{"compound": "ScCuO3", "space_group": "#167", "system": "in the unit cell of GdCuO3", "method": "PBEsol+U", "N(E) within ~0.2 eV of EF [states/eV per atom]": 0.320}
{"compound": "FeRhPdGa", "space_group": "#216", "method": "revTPSS", "remark": "doubtful: it includes the strain energy of another functional's geometry", "enthalpy of formation [eV/atom]": -0.40}